DFT results

r2SCAN+U gives NaBi2FeO6 in R3 an elastic constant C15 of 12.5 GPa. r2SCAN shifted to the HSE06 gap gives TlSr2Nb3O10 in P4/mmm a long-wavelength refractive index of 2.11, a clamped-ion dielectric permittivity ε(∞) of 4.45, an index of refraction n for 589 nm light of 2.17, a long-wavelength Δn of 0.046, a birefringence (λ = 589 nm) of 0.041 and an Abbe no. of 25. r2SCAN meta-GGA gives Fe3In2S2 in R-3m a magnetic moment per atom of 1.0 μB/atom. r2SCAN meta-GGA predicts that La2Ni4GaAs3 in P-4m2 has a shortest Ni–As bond length of 2.41 angstrom, a shortest Ni–Ga bond length of 2.41 angstrom and a shortest La–As bond length of 3.16 angstrom. r2SCAN meta-GGA gives VMnCo2 in Fm-3m a N(EF) of 0.66 per eV per atom. r2SCAN+U predicts that alpha-LiFePO4 has a shortest P–O bond length of 1.52 angstrom, a shortest Fe–O bond length of 2.06 angstrom and a shortest Li–O bond length of 2.08 angstrom. r2SCAN+rVV10 gives K2TlIrBr6 in R-3 a 3p-projected electron count per K site in the occupied bands of 6.0, a VBM-referenced center of mass of the occupied K 3p partial DOS of -13.15 eV, a 6s-projected electron count per Tl site in the occupied bands of 1.9, a VBM-referenced center of mass of the occupied Tl 6s partial DOS of -4.23 eV, a 6p-projected electron count per Tl site in the occupied bands of 0.9 and a 5d-projected electron count per Ir site in the occupied bands of 7.6. r2SCAN meta-GGA predicts that Hf2Mn3Ga in R-3m has a shear elastic modulus of 85.7 GPa, an E-modulus of 200 GPa, a Poisson ratio (ν) of 0.17, a crystal density of 10.1 g/cc, a K of 100 GPa and a universal anisotropy index A^U of 0.06.